DFT results

MACE-MPA-0 (machine-learned potential) run on cubic tin antimonide Sn₃Sb₄ [P-43m, #215], external pressure of 2 GPa finished: volume = 33.0 Å³/atom
DFT-PBEsol run on rhombohedral intermetallic Pt₂Cu₃ [R-3m, #166] finished: density of states within about 0.2 eV of the Fermi level = 0.458 states/eV per atom
DFT-PBEsol run on orthorhombic intermetallic UNi₂ [Cmcm, #63] finished: calculated band gap = 0.00 eV; vs lab value: UNi2 (hexagonal Laves, P63/mmc): band gap = 0 eV (a metal, no gap)
HSE06+D3(BJ) run on tetragonal vanadium niobium oxide VNbO₅ [P4/nmm, #129], [100] axis strained uniaxially by +1.5% finished: calculated band gap = 2.74 eV
DFT-PBEsol run on hexagonal Sr₂Zn₂SiGe [P-6m2, #187] finished: volume = 23.5 Å³/atom
DFT-HSE06 run on monoclinic sodium indium nickel fluoride Na₂InNiF₈ [P2/m, #10] finished: calculated band gap = 3.26 eV
PET-OMat-S+D3(BJ) (machine-learned potential) run on tetragonal sodium lanthanum bismuth chloride Na₂La₂BiCl₅ [I4/mmm, #139] finished: volume = 34.1 Å³/atom
LAK run on trigonal intermetallic RuIrCo [P3m1, #156] finished: net magnetic moment = 0.77 μB/atom
r2SCAN+D3(BJ) run on trigonal Cd₂Al₂S₄Se [P-3m1, #164] finished: volume = 21.6 Å³/atom
DFT-PBEsol run on Mn2Li3Au3 [Pmmm] (remark: not the ground state) finished: density of states within about 0.2 eV of the Fermi level = 0.523 states/eV per atom, spin polarisation near the Fermi level = -48.48 %, largest spin moment on one atom = 3.853 μB
DFT-r2SCAN run on tetragonal iridium aluminum oxide IrAlO₄ [I4₁md, #109], uniaxially strained by +2% along [110], zero transverse strain finished: calculated band gap = 0.00 eV
DFT-r2SCAN run on cubic uranium antimonide U₃Sb₄ [I-43d, #220], +1.6% (111) biaxial strain finished: largest spin moment on one atom = 2.251 μB; vs lab value: unstrained U3Sb4 (Th3P4 type, I-43d): ordered moment = 2.36 μB (for U, U5-6 sites, net moment along [001])
PET-MAD-S 1.6 (machine-learned potential) run on monoclinic SbSe₂ [C2/m, #12], starting from the C2/m structure (remark: doubtful: it includes the strain energy of another functional's geometry) finished: formation energy = -0.22 eV/atom
HSE06@PBE run on orthorhombic hafnium tin oxide HfSnO₄ [Pmn2₁, #31], [001] axis strained uniaxially by +3% finished: calculated band gap = 4.06 eV
SOGGA run on orthorhombic intermetallic Pt₅Cu₂Al₇ [Cmmm, #65], -0.8% (001) biaxial strain finished: density of states within about 0.4 eV of the Fermi level = 0.239 states/eV per atom, mean in-plane stress, positive in tension = -1.565 GPa
r2SCAN+rVV10 run on tetragonal intermetallic Ru₄Zn₃Sn [I4/mmm, #139] finished: formation energy = 0.05 eV/atom
PET-OMat-S (machine-learned potential) run on tetragonal cadmium lead selenide CdPb₄Se₅ [I4/mmm, #139] finished: shear modulus (Hill average) = 21.79 GPa, Young's modulus (Hill average) = 55.64 GPa, elastic constant C11 = 69.85 GPa, elastic constant C12 = 40.51 GPa, elastic constant C13 = 13.07 GPa, elastic constant C33 = 100.7 GPa
DFT-PBEsol run on rhombohedral silver hafnium fluoride Ag₃HfF₇ [R3m, #160] finished: onset of strong absorption (10 per μm) = 2.803 eV, reflectance at 589 nm = 11.02 %, refractive index at 589 nm = 1.969, extinction coefficient at 589 nm = 0.192, refractive index at 193 nm = 1.775, extinction coefficient at 193 nm = 0.458
r2SCAN+D3(BJ) run on trigonal V₃S₂Se₄ [P3m1, #156] finished: density = 4.940 g/cm³, mean distance to the nearest neighbour = 2.444 Å, lattice constant a = 3.275 Å, lattice constant c = 19.29 Å, mean distance from the V site to its 6 nearest neighbours = 2.444 Å
DFT (LDA) run on C10H8N2S [P-1], at 1.5 GPa finished: hole mass (harmonic mean over directions) = 2.989 m_e
LAK run on LaY2RhPd2In3 [Amm2] finished: density of states within about 0.2 eV of the Fermi level = 0.723 states/eV per atom
r2SCAN+D3(BJ) run on triclinic C₁₄H₄S₁₂ [P-1, #2], -1.2% (010) biaxial strain finished: lattice constant a = 6.072 Å, lattice constant b = 6.423 Å, lattice constant c = 12.18 Å, density = 2.066 g/cm³, mean distance to the nearest neighbour = 1.437 Å, shortest distance from H to its first shell of neighbours = 1.083 Å
MACE-MPA-0 (machine-learned potential) run on orthorhombic scandium germanide ScGe₃ [Cmcm, #63] finished: volume = 18.8 Å³/atom
MS2 run on LiNbFeSn [F-43m], +0.5% biaxial strain in the (001) plane finished: calculated smallest direct gap = 1.355 eV